Simulation summary

Calculations on an O atom (bonded to 1 Ga and 3 Zn; 3.32 Å from the defect) at interstitial H (charge +1; as a hydroxyl; nearest metals Zn at 2.4 Å, In at 2.7 Å, Zn at 2.9 Å, Ga at 3.0 Å and Zn at 3.0 Å) in amorphous InGaZnO4 (cooled at 3 K/ps) with DFT-r2SCAN (remark: such values missed their lab check; a learned potential made the glass; includes a lasting rearrangement of the glass) yield a ¹⁷O QCC (C_Q) of 2.23 MHz and an EFG asymmetry parameter η of 0.25.

Calculations on an O atom (bonded to 1 In and 3 Zn; 3.50 Å from the defect) at interstitial H (charge -1; as a hydroxyl; nearest metals Ga at 2.4 Å, In at 2.7 Å, In at 2.8 Å, Zn at 3.0 Å and In at 3.0 Å) in amorphous In-Ga-Zn oxide (In:Ga:Zn = 1:1:2) with HSE06 on r²SCAN geometries (remark: such values missed their lab check; a learned potential made the glass; it may ionize in a larger cell; metals trap two of the electrons, and in HSE06 such forms are almost never as stable as charge +1; includes a lasting rearrangement of the glass) yield a ¹⁷O QCC (C_Q) of 1.62 MHz.